DFT results

Q: What does r2SCAN+rVV10 give for Nd₂Se₂S in Pnma?
A: The modulus of rigidity (G) is 32 GPa and the Young's modulus of elasticity is 84 GPa.

Q: What does r²SCAN give for CsTa₁₈Nb₄S₄ in P4/mmm?
A: The modulus of rigidity (G) is 39 GPa and the Young's modulus of elasticity is 104 GPa.

Task: estimate the r²SCAN result for BeZnP4 in P21/c.
Answer: modulus of rigidity (G) 58 GPa and Young's modulus of elasticity 141 GPa

Q: What does r²SCAN give for BaNiO₃ (barium nickelate) in P6₃/mmc?
A: The modulus of rigidity (G) is 78 GPa and the Young's modulus of elasticity is 195 GPa.

Task: estimate the r2SCAN+U result for MgCrO₄ (magnesium chromate) in Cmcm.
Answer: modulus of rigidity (G) 48 GPa and Young's modulus of elasticity 118 GPa

Task: estimate the r²SCAN result for CsRh₄Ge₂As in P4/nmm.
Answer: modulus of rigidity (G) 34 GPa and Young's modulus of elasticity 84 GPa

Task: estimate the r2SCAN+U+rVV10 result for WTeO₆ in Pn3̄.
Answer: modulus of rigidity (G) 114 GPa and Young's modulus of elasticity 251 GPa

Q: What does r2SCAN+rVV10 give for Pb₂Bi₂O₄Te in I4/mmm?
A: The modulus of rigidity (G) is 29 GPa and the Young's modulus of elasticity is 74 GPa.

Task: estimate the r²SCAN result for Sc₆Al₄N₃ in Cmcm.
Answer: modulus of rigidity (G) 84 GPa and Young's modulus of elasticity 204 GPa

Q: What does r2SCAN+rVV10 give for InCrNbO₇ in P3̄?
A: The modulus of rigidity (G) is 39 GPa and the Young's modulus of elasticity is 97 GPa.

Q: What does r2SCAN+D4 give for LaC₇ in C2/m?
A: The modulus of rigidity (G) is 81 GPa and the Young's modulus of elasticity is 203 GPa.

Q: What does r2SCAN+rVV10 give for CsY₃Bi₂Se₂ in R3̄m?
A: The modulus of rigidity (G) is 28 GPa and the Young's modulus of elasticity is 70 GPa.

Q: What does r²SCAN give for Zr₂TiAl₃ in R3̄m?
A: The modulus of rigidity (G) is 87 GPa and the Young's modulus of elasticity is 209 GPa.

Q: What does r²SCAN give for MgGaI₃ in Pnma?
A: The modulus of rigidity (G) is 7 GPa and the Young's modulus of elasticity is 17 GPa.

Q: What does r2SCAN+rVV10 give for Ca₃MgTeSe₃ in P4/mmm?
A: The modulus of rigidity (G) is 36 GPa and the Young's modulus of elasticity is 87 GPa.

Task: estimate the r2SCAN+rVV10 result for AlZr3Ge2Te3 in Pmm2.
Answer: modulus of rigidity (G) 64 GPa and Young's modulus of elasticity 157 GPa